B1 LuN by RPBE → heat of formation -1.6 eV per atom; vs experiment: formation enthalpy -72.2 kcal/mol (NaCl type)